HfSnSiGeO8 (#44) / MACE-MPA-0 (machine-learned potential) / energy of mixing from Sn2SiGeO8 and Hf2SiGeO8 in the Immm structure 5.905 meV/atom